a-InGaZnO (In:Ga:Zn = 4:2:3), O atom (bonded to 4 In; 3.14 Å from the defect) at an O vacancy (charge 0; the missing O was bonded to 1 In, 1 Ga and 1 Zn; nearest metals In at 1.4 Å, Zn at 1.9 Å, Zn at 2.7 Å, Ga at 3.1 Å and In at 3.4 Å) | DFT-r2SCAN (remark: such values missed their lab check; a learned potential made the glass) | ¹⁷O quadrupole coupling C_Q (eQV_zz/h): 1.62 MHz | quadrupolar asymmetry parameter η_Q: 0.33
a-InGaZnO (In:Ga:Zn = 1:1:4), O atom (bonded to 1 Ga and 2 Zn; 2.96 Å from the defect) at an O vacancy (charge +2; the missing O was bonded to 1 In and 3 Zn; nearest metals Zn at 2.4 Å, Zn at 2.4 Å, Zn at 2.4 Å, In at 2.6 Å and Zn at 3.1 Å) | DFT-r2SCAN (remark: such values missed their lab check; a learned potential made the glass; includes a lasting rearrangement of the glass) | ¹⁷O quadrupole coupling C_Q (eQV_zz/h): 3.50 MHz | quadrupolar asymmetry parameter η_Q: 0.49
In-Zn-O in the amorphous phase (In:Zn at. ratio 1:2), O atom (bonded to 3 In and 1 Zn at 1.99 to 2.35 Å), quenched structure 2, no defects | LAK on r2SCAN geometries (remark: such values missed their lab check; a learned potential made the glass) | ¹⁷O quadrupole coupling C_Q (eQV_zz/h): 2.08 MHz
low-density a-InGaZnO₄ (ρ = 4.75 g/cm³), O atom (bonded to 2 Ga and 1 Zn; 3.65 Å from the defect) at an O vacancy holding two H (charge +2; as one H on metal and a hydroxyl; the missing O was bonded to 1 Ga and 2 Zn; nearest metals Ga at 1.8 Å, Zn at 2.5 Å, Zn at 2.8 Å, In at 3.1 Å and Ga at 3.7 Å) | HSE06 on r2SCAN geometries (remark: such values missed their lab check; a learned potential made the glass) | ¹⁷O quadrupole coupling C_Q (eQV_zz/h): 5.29 MHz